Calculated properties

Calculations on La2Rh (space group Pnnm) with r²SCAN yield a formation energy from the elements of -0.58 eV per atom.
With r²SCAN, we obtain for Y2TiAs4F30 (space group C2/m, monoclinic) a formation energy from the elements of -2.90 eV per atom.
With r²SCAN, we obtain for Al3Ir2Co (space group P4/mmm, tetragonal) a formation energy from the elements of -0.89 eV per atom.
With r²SCAN+rVV10, we obtain for BeZn2Te3 (space group Imm2, orthorhombic) a formation energy from the elements of -0.50 eV per atom.
With r²SCAN+rVV10, we obtain for Ba3TaF11 (space group Cmc21) a formation energy from the elements of -4.02 eV per atom.
With HSE, we obtain for W5Sr7O22 (space group P-1, triclinic) a formation energy from the elements of -2.68 eV per atom.
With r²SCAN, we obtain for La2N3H3 (space group Pnma) a formation energy from the elements of -1.00 eV per atom.
With r²SCAN+rVV10, we obtain for Bi2Rh (space group P31m, trigonal) a formation energy from the elements of -0.16 eV per atom.